DFT results

Compound	Case	Functional	Remark	Result
isolated neutral He–Tc diatomic system	lowest electronic state found, relative to the separate atoms	scalar-relativistic r2SCAN	not checked against measurements; r2SCAN's free Tc atom has a configuration that isn't the lowest in CCSD(T)	interaction energy ΔE$_{int}$ at 2 Å 0.557 eV; interaction energy ΔE$_{int}$ at 2.2 Å 0.333 eV; interaction energy ΔE$_{int}$ at 2.4 Å 0.206 eV; interaction energy ΔE$_{int}$ at 2.6 Å 0.129 eV
isolated neutral Sc–Tc diatomic system	lowest electronic state found, relative to the separate atoms	scalar-relativistic PBE0	not checked against measurements	interaction energy ΔE$_{int}$ at 2 Å -2.708 eV
isolated neutral Na–Bi diatomic system	lowest electronic state found, relative to the separate atoms	scalar-relativistic CCSD(T)	not checked against measurements	interaction energy ΔE$_{int}$ at 0.35 Å 3799.8 eV; interaction energy ΔE$_{int}$ at 0.4 Å 2667.7 eV; interaction energy ΔE$_{int}$ at 0.45 Å 1916.2 eV; interaction energy ΔE$_{int}$ at 0.5 Å 1399.4 eV; interaction energy ΔE$_{int}$ at 0.6 Å 785.8 eV; interaction energy ΔE$_{int}$ at 0.7 Å 471.9 eV
isolated neutral Li–Si diatomic system	lowest electronic state found, relative to the separate atoms	scalar-relativistic LDA	not checked against measurements	interaction energy ΔE$_{int}$ at 1.2 Å 7.569 eV; interaction energy ΔE$_{int}$ at 1.3 Å 5.305 eV; interaction energy ΔE$_{int}$ at 1.4 Å 3.618 eV; interaction energy ΔE$_{int}$ at 1.5 Å 2.148 eV; interaction energy ΔE$_{int}$ at 1.6 Å 0.825 eV; interaction energy ΔE$_{int}$ at 1.8 Å -0.867 eV
isolated neutral S–Ta diatomic system	lowest electronic state found, relative to the separate atoms	scalar-relativistic LDA	not checked against measurements; lacks spin-orbit coupling, which matters here	interaction energy ΔE$_{int}$ at 0.9 Å 193.1 eV; interaction energy ΔE$_{int}$ at 1 Å 120.0 eV; interaction energy ΔE$_{int}$ at 1.1 Å 75.10 eV; interaction energy ΔE$_{int}$ at 1.2 Å 46.82 eV; interaction energy ΔE$_{int}$ at 1.3 Å 28.42 eV; interaction energy ΔE$_{int}$ at 1.4 Å 15.30 eV
isolated neutral Be–B diatomic system	lowest electronic state found, relative to the separate atoms	scalar-relativistic r2SCAN	not checked against measurements	interaction energy ΔE$_{int}$ at 1.2 Å 3.159 eV; interaction energy ΔE$_{int}$ at 1.3 Å 1.077 eV; interaction energy ΔE$_{int}$ at 1.4 Å -0.227 eV; interaction energy ΔE$_{int}$ at 1.5 Å -0.980 eV
isolated neutral As–Se diatomic system	lowest electronic state found, relative to the separate atoms	scalar-relativistic LDA	not checked against measurements	interaction energy ΔE$_{int}$ at 0.6 Å 1006.9 eV; interaction energy ΔE$_{int}$ at 0.7 Å 562.5 eV; interaction energy ΔE$_{int}$ at 0.8 Å 321.7 eV; interaction energy ΔE$_{int}$ at 0.9 Å 193.8 eV; interaction energy ΔE$_{int}$ at 1 Å 121.4 eV; interaction energy ΔE$_{int}$ at 1.1 Å 77.33 eV
isolated neutral S–Ge diatomic system	lowest electronic state found, relative to the separate atoms	scalar-relativistic ωB97M-V	not checked against measurements	interaction energy ΔE$_{int}$ at 1.8 Å -4.849 eV
an isolated pair of neutral H and Xe atoms	lowest electronic state found, relative to the separate atoms	scalar-relativistic CCSD(T)	not checked against measurements	interaction energy ΔE$_{int}$ at 1.2 Å 7.274 eV; interaction energy ΔE$_{int}$ at 1.3 Å 5.132 eV; interaction energy ΔE$_{int}$ at 1.4 Å 3.679 eV; interaction energy ΔE$_{int}$ at 1.5 Å 2.678 eV; interaction energy ΔE$_{int}$ at 1.6 Å 1.975 eV; interaction energy ΔE$_{int}$ at 1.8 Å 1.104 eV
isolated neutral Al–As diatomic system	lowest electronic state found, relative to the separate atoms	scalar-relativistic ωB97M-V	not checked against measurements	interaction energy ΔE$_{int}$ at 1.8 Å 0.552 eV; interaction energy ΔE$_{int}$ at 2 Å -1.229 eV; interaction energy ΔE$_{int}$ at 2.2 Å -1.927 eV
isolated neutral Ca–Zr diatomic system	lowest electronic state found, relative to the separate atoms	scalar-relativistic CCSD(T)	not checked against measurements	interaction energy ΔE$_{int}$ at 0.9 Å 203.5 eV; interaction energy ΔE$_{int}$ at 1 Å 133.0 eV; interaction energy ΔE$_{int}$ at 1.1 Å 88.43 eV; interaction energy ΔE$_{int}$ at 1.2 Å 59.25 eV; interaction energy ΔE$_{int}$ at 1.3 Å 40.24 eV; interaction energy ΔE$_{int}$ at 1.4 Å 27.46 eV
isolated neutral Fe–Pt diatomic system	lowest electronic state found, relative to the separate atoms	scalar-relativistic ωB97M-V	not checked against measurements	interaction energy ΔE$_{int}$ at 0.7 Å 733.5 eV; interaction energy ΔE$_{int}$ at 0.8 Å 414.9 eV; interaction energy ΔE$_{int}$ at 0.9 Å 243.2 eV
isolated neutral Si–Cu diatomic system	lowest electronic state found, relative to the separate atoms	scalar-relativistic MP2	not checked against measurements	interaction energy ΔE$_{int}$ at 0.2 Å 7746.6 eV; interaction energy ΔE$_{int}$ at 0.25 Å 4892.0 eV; interaction energy ΔE$_{int}$ at 0.3 Å 3193.9 eV; interaction energy ΔE$_{int}$ at 0.35 Å 2164.8 eV; interaction energy ΔE$_{int}$ at 0.4 Å 1505.6 eV; interaction energy ΔE$_{int}$ at 0.45 Å 1076.4 eV
isolated neutral B–Nb diatomic system	lowest electronic state found, relative to the separate atoms	scalar-relativistic r2SCAN	not checked against measurements	interaction energy ΔE$_{int}$ at 0.125 Å 9543.7 eV; interaction energy ΔE$_{int}$ at 0.15 Å 6891.2 eV; interaction energy ΔE$_{int}$ at 0.2 Å 4022.4 eV; interaction energy ΔE$_{int}$ at 0.25 Å 2611.8 eV; interaction energy ΔE$_{int}$ at 0.3 Å 1767.0 eV; interaction energy ΔE$_{int}$ at 0.35 Å 1215.9 eV
isolated neutral In–Ba diatomic system	lowest electronic state found, relative to the separate atoms	scalar-relativistic PBE0	not checked against measurements	interaction energy ΔE$_{int}$ at 2.4 Å 1.524 eV; interaction energy ΔE$_{int}$ at 2.6 Å 0.197 eV; interaction energy ΔE$_{int}$ at 2.8 Å -0.480 eV
an isolated pair of neutral Sc and In atoms	lowest electronic state found, relative to the separate atoms	scalar-relativistic LDA	not checked against measurements	interaction energy ΔE$_{int}$ at 2.2 Å -0.253 eV; interaction energy ΔE$_{int}$ at 2.4 Å -1.357 eV; interaction energy ΔE$_{int}$ at 2.6 Å -1.836 eV
an isolated pair of neutral Sb and Xe atoms	lowest electronic state found, relative to the separate atoms	scalar-relativistic ωB97M-V	not checked against measurements	interaction energy ΔE$_{int}$ at 1.4 Å 72.50 eV; interaction energy ΔE$_{int}$ at 1.5 Å 51.53 eV; interaction energy ΔE$_{int}$ at 1.6 Å 36.69 eV; interaction energy ΔE$_{int}$ at 1.8 Å 18.54 eV; interaction energy ΔE$_{int}$ at 2 Å 9.375 eV; interaction energy ΔE$_{int}$ at 2.2 Å 4.852 eV
isolated neutral Co–Pd diatomic system	lowest electronic state found, relative to the separate atoms	scalar-relativistic Hartree-Fock	not checked against measurements	interaction energy ΔE$_{int}$ at 0.3 Å 7948.3 eV; interaction energy ΔE$_{int}$ at 0.35 Å 5340.3 eV; interaction energy ΔE$_{int}$ at 0.4 Å 3705.6 eV; interaction energy ΔE$_{int}$ at 0.45 Å 2655.2 eV; interaction energy ΔE$_{int}$ at 0.5 Å 1954.2 eV; interaction energy ΔE$_{int}$ at 0.6 Å 1031.0 eV
isolated neutral Be–Ne diatomic system	lowest electronic state found, relative to the separate atoms	scalar-relativistic PBE0	not checked against measurements	interaction energy ΔE$_{int}$ at 0.05 Å 8352.3 eV; interaction energy ΔE$_{int}$ at 0.07 Å 5365.5 eV; interaction energy ΔE$_{int}$ at 0.1 Å 3235.2 eV; interaction energy ΔE$_{int}$ at 0.125 Å 2289.4 eV; interaction energy ΔE$_{int}$ at 0.15 Å 1687.2 eV; interaction energy ΔE$_{int}$ at 0.2 Å 995.2 eV
an isolated pair of neutral Al and Ba atoms	lowest electronic state found, relative to the separate atoms	scalar-relativistic r2SCAN	not checked against measurements	interaction energy ΔE$_{int}$ at 1.2 Å 71.21 eV; interaction energy ΔE$_{int}$ at 1.3 Å 50.68 eV; interaction energy ΔE$_{int}$ at 1.4 Å 35.53 eV; interaction energy ΔE$_{int}$ at 1.5 Å 24.71 eV; interaction energy ΔE$_{int}$ at 1.6 Å 17.10 eV; interaction energy ΔE$_{int}$ at 1.8 Å 8.031 eV
isolated neutral Zr–Cd diatomic system	lowest electronic state found, relative to the separate atoms	scalar-relativistic MP2	not checked against measurements	interaction energy ΔE$_{int}$ at 1 Å 214.8 eV; interaction energy ΔE$_{int}$ at 1.1 Å 138.7 eV; interaction energy ΔE$_{int}$ at 1.2 Å 91.61 eV; interaction energy ΔE$_{int}$ at 1.3 Å 61.48 eV; interaction energy ΔE$_{int}$ at 1.4 Å 41.78 eV; interaction energy ΔE$_{int}$ at 1.5 Å 28.72 eV
an isolated pair of neutral He and Cs atoms	lowest electronic state found, relative to the separate atoms	scalar-relativistic Hartree-Fock	not checked against measurements	interaction energy ΔE$_{int}$ at 0.1 Å 7348.7 eV; interaction energy ΔE$_{int}$ at 0.125 Å 5096.6 eV; interaction energy ΔE$_{int}$ at 0.15 Å 3741.3 eV; interaction energy ΔE$_{int}$ at 0.2 Å 2236.5 eV; interaction energy ΔE$_{int}$ at 0.25 Å 1433.2 eV; interaction energy ΔE$_{int}$ at 0.3 Å 959.9 eV
isolated neutral Be–W diatomic system	lowest electronic state found, relative to the separate atoms	scalar-relativistic r2SCAN	not checked against measurements; lacks spin-orbit coupling, which matters here	interaction energy ΔE$_{int}$ at 0.7 Å 158.4 eV; interaction energy ΔE$_{int}$ at 0.8 Å 95.81 eV; interaction energy ΔE$_{int}$ at 0.9 Å 58.49 eV; interaction energy ΔE$_{int}$ at 1 Å 36.22 eV; interaction energy ΔE$_{int}$ at 1.1 Å 23.03 eV; interaction energy ΔE$_{int}$ at 1.2 Å 15.23 eV
isolated neutral B–Os diatomic system	lowest electronic state found, relative to the separate atoms	scalar-relativistic LDA	not checked against measurements; lacks spin-orbit coupling, which matters here	interaction energy ΔE$_{int}$ at 0.7 Å 185.4 eV; interaction energy ΔE$_{int}$ at 0.8 Å 106.9 eV; interaction energy ΔE$_{int}$ at 0.9 Å 61.70 eV; interaction energy ΔE$_{int}$ at 1 Å 35.19 eV; interaction energy ΔE$_{int}$ at 1.1 Å 18.14 eV; interaction energy ΔE$_{int}$ at 1.2 Å 7.761 eV